Simulation summary

When Li$_2$BiNbO$_6$ (R$\bar{3}$, no. 148) is calculated with r2SCAN, the directional harmonic mean hole mass ⟨1/m$_h$*⟩⁻¹ is 2.164 m₀, the isotropic shear modulus μ (Hill approximation) is 84.51 GPa, the isotropic Young's modulus in the Voigt–Reuss–Hill (VRH) scheme is 210.0 GPa, the elastic tensor component C$_{11}$ is 243.4 GPa and the elastic tensor component C$_{12}$ is 57.51 GPa. When ordered Sr$_{0.5}$Ca$_{0.5}$TiO$_3$ (P4mm, no. 99) (+2.4% biaxial strain in the (001) plane) is calculated with r2SCAN (remark: doubtful), the directional harmonic mean hole mass ⟨1/m$_h$*⟩⁻¹ is 1.216 m₀, the E$_{strain}$ is 14.28 meV per atom and the average in-plane stress (σ$_{xx}$ + σ$_{yy}$)/2 (tensile > 0) is 8.436 GPa. We ran PBEsol on zinc blende ZnSe (-1.2% uniaxial strain along [110]) and found that its directional harmonic mean hole mass ⟨1/m$_h$*⟩⁻¹ is 0.218 m₀, its E$_{strain}$ is 0.881 meV per atom and its uniaxial stress (tension positive) is -0.973 GPa. Experimentally, unstrained ZnSe (F-43m) has a hole mass of 0.6 m_e (density-of-states). When Sr3Ti2SnO9 (P4/mmm) (+2.4% uniaxial strain along [100], other dimensions held) is calculated with PBE (remark: doubtful), the directional harmonic mean hole mass ⟨1/m$_h$*⟩⁻¹ is 1.216 m₀. When Li$_2$CdSiSe$_4$ (I$\bar{4}$, no. 82) is calculated with PBE+D3(BJ) (remark: doubtful), the directional harmonic mean hole mass ⟨1/m$_h$*⟩⁻¹ is 1.183 m₀. We ran mBJ on ScInGa2O6 (P3m1) (+1% biaxial strain in the (0001) plane) (remark: doubtful) and found that its directional harmonic mean hole mass ⟨1/m$_h$*⟩⁻¹ is 2.132 m₀. We ran vdW-DF-cx on ZrSnS$_2$Se$_2$ (P$\bar{3}$m1, no. 164) and found that its directional harmonic mean hole mass ⟨1/m$_h$*⟩⁻¹ is 0.531 m₀. We ran PBEsol on YSc$_2$InN$_4$ (Pmm2, no. 25) and found that its directional harmonic mean hole mass ⟨1/m$_h$*⟩⁻¹ is 0.411 m₀.